First-principles data

Calculations on gaseous Sc(tBu)Cl (name: (tert-butyl)chloroscandium) with ωB97M-V//ωB97X-D3(BJ) (remark: not checked against measurements) yield an adiabatic EA (anion rearranges during geometry optimization) of 0.92 eV.
With r2SCAN, we obtain for near-interface Zn_Hf in an a-HfO2/a-In3GaZn2O8 stack (0.1 Å into the amorphous In3GaZn2O8 from interface 1, at a site bonded to 6 O) (remark: one site in one model; the glass itself may hold the carrier; involves a charge at which the stack's own anions bond to each other; the same calculation in HSE06 missed its lab check) a Fermi level above the amorphous In3GaZn2O8 VBM at which charge states 0 and -2 have equal formation energy of 0.48 eV.
Calculations on interstitial H near the interface of Al2O3 on In-terminated InP(001) (9.1 Å into the InP from interface 1, the upper cation-terminated (001) face of InP against Al2O3, bonded to 1 P at charge +1, bonded to 1 In at charge -1) with TASK (remark: one site in one model; its depth differs with its charge; the same calculation in HSE06 missed its lab check) yield a Fermi level position above the InP VBM where the stable charge state changes between +1 and -1 of 1.10 eV.
Calculations on an O atom (of a hydroxyl; neighbours Ga at 1.84 Å (which has 4 O), Ga at 1.89 Å (5 O); H at 1.027 Å; 1.03 Å from the defect) at interstitial H (charge +1; as a hydroxyl; nearest metals Ga at 2.3 Å, Ga at 2.5 Å, In at 2.8 Å, Ga at 2.8 Å and In at 3.3 Å) in amorphous indium-gallium oxide (1:5 In:Ga) (1 eV broadening, energy scale calibrated to ZnO's measured peak) with r2SCAN with half a core hole (remark: not checked against measurements; a learned potential made the glass; includes a lasting rearrangement of the glass) yield an O K-edge peak absorption cross section (single peak) of 1.62 Mb.
Calculations on one triplet O2 molecule in vitreous Al3O3N (at one cell's bottleneck, centred 1.4 Å from the nearest atom of the undisturbed glass, closest contact O to Al 2.03 Å, at the transition state) with r2SCAN+rVV10 (remark: a learned potential made the glass; bonds of the glass change; the search can miss sites where the gas takes an electron or reacts; for the intact gas, which may also react with the glass; the gas reacts beyond the saddle; the gas is partly an ion, which semilocal DFT favours; some of the gas's spin passes to the glass) yield a highest harmonic normal-mode frequency of the gas species with the glass network fixed of 1220 1/cm, a harmonic wavenumber ν̃ of the 2nd highest guest mode in a rigid glass matrix of 420 1/cm, a 3rd highest guest harmonic frequency in the frozen-host approximation of 340 1/cm, a harmonic vibrational frequency of the guest's 4th highest mode with the glass atoms frozen of 300 1/cm and a harmonic vibrational frequency of the guest's 5th highest mode with the glass atoms frozen of 200 1/cm.
With r2SCAN, we obtain for monoclinic P21/c HfO2 with 3.12% cation-site Mg doping and 1.56% of O sites vacant for charge compensation (clamped to the polar phase's (001) plane at +2% biaxial strain, in its own lowest orientation, one quasi-random Hf31MgO63 cell) (remark: not checked against measurements) an energy difference from the polar Pca2_1 film, E − E_film(Pca2_1) of -93.8 meV per formula unit.
Calculations on P bound to the Si vacancy in titanium monosilicide (Pnma) (P next to 2 Si and 7 Ti, including the vacancy's formation, P taken from P2 gas, removed Si referred to the pure element) with r2SCAN+rVV10 on rescaled r2SCAN geometries (remark: not checked against measurements) yield a dissolution energy neglecting zero-point vibrations of -1.63 eV and a solution energy with zero-point vibrational energy (ZPVE) evaluated at the r2SCAN level of -1.60 eV.
Calculations on the reaction Zn-O + NH3 → Zn-NH2 + H-O of one molecule with one Zn-O bond in vitreous ZnSnO3 (at one 2.01 Å bond picked for a low transition state, with the attacked Zn bonded to 4 O, and the leaving O to 2 Sn and 1 Zn at angles of 98° and 132° to the bond) with r2SCAN+rVV10 (remark: a learned potential made the glass; other bonds change too; the energy may include a settling of the glass) yield a zero-point shift in the energy of the molecular precursor state at the bond (free gas and empty glass as reference) of 0.15 eV and a ZPVE contribution to the reaction energy ΔEr (w.r.t. the gas-phase reactant and guest-free glass) of 0.13 eV.
Calculations on Cl on tetragonal WSi2(112), Si-terminated and precovered with 4.8 Cl adatoms/nm² (1.24 nm² cell) with rev-vdW-DF2 (remark: the surface itself rearranges) yield a closest Cl(ads)–Si(surf) contact of 2.20 Å and a closest Cl(ads)–W(surf) contact of 2.55 Å.
Calculations on AlN:B,Lu (4.17 and 4.17 cat%, respectively), layered hexagonal structure with the layers fixed flat (stress-free, one quasi-random Al44B2Lu2N48 cell) with LDA (remark: not checked against measurements) yield a ΔE vs. wurtzite (B4) of 217.7 meV per formula unit.
Calculations on O vacancy with added H near the amorphous Hf0.5Zr0.5O2/amorphous SiO2 interface (0.3 Å into the amorphous Hf0.5Zr0.5O2 from interface 1) with r2SCAN (remark: one site in one model; the passivant doesn't stay bonded at the defect; includes a wider rearrangement of the stack; the same calculation in HSE06 missed its lab check) yield a Fermi level above the amorphous Hf0.5Zr0.5O2 VBM at which charge states +3 and +1 have equal formation energy of 1.76 eV.
With rev-vdW-DF2, we obtain for the reaction MoOCl* → MoO* + Cl* on Si-terminated Mo3Si(110) precovered with 14.8 Si per nm² (1.35 nm² cell) (remark: this method missed its lab check on clean surfaces' barriers; an adsorbed state may be short-lived; the layer has a lower arrangement that the search missed; the surface itself rearranges) a reaction barrier measured from the adsorbed reactant of 0.45 eV.
With optB88-vdW//rev-vdW-DF2, we obtain for the reaction Ir(MeCp)(chd)* + H* → Ir(chd)* + MeCpH* on Ir(100) (MeCpH: 1-methylcyclopentadiene, chd: 1,3-cyclohexadiene) (remark: the same calculation in rev-vdW-DF2 missed its lab check; an adsorbate's ring lies on the surface, and has nearly left its metal; the saddle is only one stage's, and another may be higher; the barrier may be far too high, as the path may not begin at the reactant's lowest pose; DFT didn't follow the whole path) a transition-state energy relative to the separately adsorbed reactants of 1.01 eV.
With HSE06+D3(BJ)//r2SCAN+rVV10, we obtain for a single Sb adatom on bare Ge(100), with buckled dimers (p(2×2)) (unreacted with the surface) (remark: the same calculation in r2SCAN+rVV10 missed its lab check; may include a change of the surface itself; the intact adatom is only metastable) an atomic binding energy to the surface, referenced to the atom in vacuum (positive if bound) of 2.69 eV.
Calculations on an unsupported (100) nanosheet of 8 cation layers taken from cubic rock-salt AlN (Fm-3m) (2×2 cell, with 2 HF taken up on each face per 32 Å² cell) with r2SCAN+rVV10 (remark: not checked against measurements; it may have no barrier to the lower form; only metastable) yield an eff. coordination no., cation layer 1 from the surface, avg. of both faces of 4.7, an eff. coordination no., cation layer 2 from the surface, avg. of both faces of 5.9, an eff. coordination no., cation layer 3 from the surface, avg. of both faces of 6.0 and an eff. coordination no., cation layer 4 from the surface, avg. of both faces of 6.0.
Calculations on one adsorbed tantalum atom at a step with a triangular microfacet (B type) on the (0001) surface of ruthenium with transition-state theory on r2SCAN+rVV10 with PBEsol's prefactor (remark: this method missed its lab check on barriers; the program warned about an electronic state; the slab's magnetism may be an artefact; the prefactor is assumed, and may be tenfold off) yield a rate constant k(25 °C) per path for descent of the step by hopping of 10000 s⁻¹, a rate constant k(100 °C) per path for descent of the step by hopping of 480000 s⁻¹, a rate constant k(250 °C) per path for descent of the step by hopping of 3.9e+07 s⁻¹ and a rate constant k(400 °C) per path for descent of the step by hopping of 4.4e+08 s⁻¹.
Calculations on an ordered monolayer of the thiol C6H5F9S (R-SH → RS* + ½ H2, R = 1H,1H,2H,2H-perfluorohexyl) on bare (100) surface of TiN with BEEF-vdW on rev-vdW-DF2 geometries (remark: this kind of calculation missed its lab check) yield a grafting density σ with minimum energy per molecule (σ = 2.8, 3.2 or 3.74) of 2.80 molecules/nm².
Calculations on an H atom (of a hydroxyl; nearest O at 1.038 and 1.42 Å; its O has Zn at 1.92 Å (which has 4 O), Zn at 2.01 Å (4 O), Zn at 2.09 Å (5 O)) at interstitial H (charge -1; as a hydroxyl; nearest metals Zn at 2.2 Å, Zn at 2.4 Å, Zn at 2.4 Å, Zn at 2.5 Å and Zn at 2.6 Å) in amorphous gallium-zinc oxide (1:2 Ga:Zn) with r2SCAN (remark: such values missed their lab check, which had only other elements; a learned potential made the glass; metals trap two of the electrons, and in HSE06 such forms are almost never as stable as charge +1; includes a lasting rearrangement of the glass) yield a quadrupolar coupling C_Q(²H) of 0.119 MHz and an electric field gradient asymmetry parameter of 0.18.
Calculations on a Ga atom (bonded to 5 O; 3.33 Å from the defect) at an O vacancy holding two H (charge +2; as one H on metal and a hydroxyl; the missing O was bonded to 2 In, 1 Ga and 1 Zn; nearest metals Zn at 2.0 Å, In at 2.2 Å, In at 2.3 Å, Ga at 2.5 Å and In at 3.4 Å) in amorphous indium gallium zinc oxide with an atomic ratio of In:Ga:Zn = 1:2:1 with HSE06 on r2SCAN geometries (remark: such values missed their lab check; a learned potential made the glass) yield a ⁷¹Ga QCC (C_Q) of 13.6 MHz.
Calculations on adsorbed RuF2 on Al/Ru-terminated RuAl(110) with rev-vdW-DF2 yield a total net Bader charge summed over the adsorbate atoms of -1.21 e, a ΔΦ (after minus before adsorption) at one adsorbate per 1.01 nm² of -0.04 eV and a wavenumber of the stiffest harmonic adsorbate mode of 451 1/cm.
Calculations on the gas-phase dissociative ionization e⁻ + FeCp(NH2) → Fe(NH2) + Cp⁺ + 2 e⁻ with CCSD(T)//ωB97X-D3(BJ) (remark: not checked against measurements; a ground state's spin is unsure) yield a thermodynamic threshold (T = 0 K) of 12.31 eV.
With PBE0-D3(BJ) on r2SCAN+rVV10 geometries, we obtain for the reaction Si-CH3 + CH3OH → Si-OCH3 + CH4 of one molecule with one Si-CH3 bond in organosilicate glass (SiCOH) with one methyl group to three Si (modelled as Si30C10O55H30) (at one 1.83 Å bond picked for a low transition state, with the attacked Si bonded to 3 O and 1 C, and the leaving C to 3 H and 1 Si at angles of 108°, 112° and 113° to the bond) (remark: not checked against measurements; the glass is a bond-switching model) an energy of the pre-reaction complex relative to the gas-phase molecule and the bare glass of -0.47 eV.
Calculations on the reaction H2O(g) → O(surface) + H2(g) on initially bare Nb(110), after adsorbing 26.1 O per nm² (0.92 nm² cell) with rev-vdW-DF2//r2SCAN+rVV10 (remark: r2SCAN+rVV10 missed its lab check; a rebuilt layer, which a real surface needn't reach) yield an avg. reaction energy, zero to current coverage of -2.01 eV.
With LC-ωPBE-D3(BJ)/SMD//B3LYP-D4, we obtain for the aqueous reaction HF + Sn(OH)3(OSnF3) → SnF4 + Sn(OH)4 (undissociated molecules at 1 mol/L in pure water, no explicit solvent) (remark: checked against only a few measurements; the continuum hydrates HF too weakly) a change in Gibbs energy on reaction at 25 °C of -8.9 kJ/mol.
Calculations on the exit-channel complex of the gas-phase RhCl3 + SiHCl3 → Rh(SiCl3)Cl2 + HCl silylation (singlet) with ωB97M-V//ωB97X-D3(BJ) (remark: not checked against measurements; a ground state's spin is unsure) yield a relative enthalpy ΔH at 298 K (isolated reactants taken as zero) of -159.6 kJ/mol.
Calculations on a Ga atom (bonded to 5 O; 3.74 Å from the defect) at an O vacancy (charge +2; the missing O was bonded to 3 Ga; nearest metals Ga at 2.0 Å, Ga at 2.2 Å, Ga at 2.3 Å, Ga at 3.2 Å and In at 3.5 Å) in amorphous indium-gallium oxide (1:1 In:Ga) with r2SCAN (remark: not checked against measurements; a learned potential made the glass; without the cell's charged background, about 0.2 eV higher per unit of positive charge; with the core hole its sign may differ) yield an initial-state Ga 1s core-level shift (CLS) from the mean Ga binding energy in the defect-free film of -0.20 eV and a Ga 1s binding energy shift in the initial-state approximation, relative to the same atom without the defect of 0.04 eV.
With harmonic transition-state theory on optB88-vdW//rev-vdW-DF2, we obtain for the reaction Ni(tmeda)(C2H5)Cl* + H* → Ni(tmeda)Cl* + C2H6* on Al-terminated NiAl(100) (tmeda: tetramethylethylenediamine) (remark: the same calculation in rev-vdW-DF2 missed its lab check on barriers; an earlier saddle may be higher) a log10 of the reverse reaction rate per site in s⁻¹ at unit coverages and 300 °C of -4.1.
With HSE06, we obtain for Nb on Ga's site in beta-Ga2O3 (C2/m) (charge +1, spin 1/2, on the Ga site with 6 O at a mean 2.00 Å, about Cs symmetry, nucleus: O with 2 Ga at 1.85 to 1.97 Å and 1 Nb at 2.00 Å, 2.0 Å from the atom with the most spin, mean of 2 alike) a p-projected spin magnetization within the atom's PAW sphere of 0.003 electrons.
Calculations on the band of the rock of NH2 bonded to Si (mixed with the Si-N stretch of NH2 bonded to Si; one mode per cell) at the reacting site after the step N-MoCl4* + NH3 → N-MoCl3(NH2)* + HCl (earlier: MoCl5 binds at N-H and loses Cl as HCl; one surface proton had also moved) on β-Si3N4(0001) with NH2 and NH coverages of 6.0 and 6.0 nm⁻² (1.5 nm² cell) with r2SCAN+rVV10 (remark: such values missed their lab check in r2SCAN+rVV10; the product may have lower forms) yield a harm. freq. of 891 1/cm.
Calculations on the reaction HCl(g) → Cl(surface) + 1/2 H2(g) on Cl/Ta(110) with 6.5 Cl atoms nm⁻² adsorbed on the originally clean surface (0.92 nm² cell) with r2SCAN+rVV10 (remark: this method missed its lab check) yield an avg. reaction energy, zero to current coverage of -2.68 eV.
With HSE06 ΔSCF on r2SCAN+rVV10 geometries, we obtain for a C atom (in C5HF6O2; bonded to 3 F and C; C-F 1.33 to 1.37 Å, C-C 1.54 Å) of reacted hexafluoroacetylacetone (enol) (split into C5HF6O2 (on In) and H (on O)) on In2O3(111) (bixbyite, hydroxylated, bridging OH: 3.4 nm⁻²) (coverage 0.56 per nm²) (remark: its lab check passed, but had no case like this; other products may be lower; less sure, as electrons probably drifted into a level that the hole pulls down) a C 1s binding energy (referenced to the vacuum level of the adsorbate-free surface, calibrated to one measured line) of 297.35 eV.
With PBEsol on HSE06 geometries, we obtain for nitrogen incorporated on the oxygen sublattice next to tin incorporated on the hafnium sublattice in monoclinic hafnium oxide (charge +2, spin 1/2, on the O site with 3 Hf at a mean 2.08 Å, about C1 symmetry, nucleus: O with 3 Hf at 2.05 to 2.15 Å, 2.6 Å from the atom with the most spin) (remark: the sign means little, as η is near 1) a ¹⁷O quadrupolar coupling constant CQ of 0.59 MHz.